Simulation summary

Q: What does GW (G0W0@PBEsol) give for trigonal KPtO6I (P312)?
A: The calculated band gap Eg is 4.00 eV.